{"formula": "Mg segregated to the Rh(111)/Ru(0001) coherent interface", "case": "solute coverage 1 atom per 0.75 nm², 1:1 coincidence cell, 0° rotation, Ru strained -0.6% and -0.6%", "xc": "r²SCAN", "remark": "not checked against measurements; an idealized interface, with no sites tried inside the Ru", "lowest segregation energy, referenced to a substitutional site in bulk Rh (negative values favour segregation) [eV]": 0.01}
{"formula": "Ta at the coincidence interface of Rh(111) with Ta-terminated WC-type TaN(0001)", "case": "A = 1.00 nm² per solute, coincidence lattice of 16:13 surface meshes, azimuthal rotation 13.9°, TaN strained by 1.5% and 1.5%", "xc": "r²SCAN", "remark": "not checked against measurements; an idealized interface, with no sites tried inside the TaN", "lowest segregation energy, referenced to a substitutional site in bulk Rh (negative values favour segregation) [eV]": 0.20}
{"formula": "Ni segregant at the O-terminated Rh(111)/SiO2(0001) coincidence interface (SiO2 as α-quartz)", "case": "A = 0.81 nm² per solute, coincidence lattice of 13:4 surface meshes, azimuthal rotation 13.9°, SiO2 strained by -1.5% and -1.5%", "xc": "PBEsol", "remark": "not checked against measurements; an idealized interface, with no sites tried inside the SiO2", "lowest segregation energy, referenced to a substitutional site in bulk Rh (negative values favour segregation) [eV]": -0.79}